Calculated properties

binary-encounter-Bethe (BEB) theory on G0W0 levels//ωB97X-D3(BJ) predicts that gaseous WCl5(OMe2) (name: pentachloro(dimethyl ether)tungsten) (remark: not checked against measurements) has an electron-impact ionisation rate coefficient for Maxwellian electrons at kT = 2 eV of 7.3e-16 m³/s, an electron-impact ionisation rate coefficient for Maxwellian electrons at kT = 3 eV of 6.3e-15 m³/s, an electron-impact ionisation rate coefficient for Maxwellian electrons at kT = 5 eV of 4.2e-14 m³/s and an electron-impact ionisation rate coefficient for Maxwellian electrons at kT = 10 eV of 2.2e-13 m³/s.
LAK on r2SCAN geometries gives an In atom (bonded to 6 O; 3.97 Å from the defect) at an O vacancy holding one H (charge -1; as H on metal; the missing O was bonded to 3 In and 1 Zn; nearest metals In at 2.0 Å, In at 2.0 Å, Zn at 2.3 Å, In at 2.7 Å and Zn at 3.2 Å) in amorphous multicomponent oxide with In, Ga and Zn cations in a mole ratio of 4:2:3 (remark: such values missed their lab check, which had only other elements; a learned potential made the glass; it may ionize in a larger cell; metals trap two of the electrons, and in HSE06 such forms are almost never as stable as charge +1) a ¹¹⁵In quadrupole coupling C_Q (eQV_zz/h) of -173 MHz.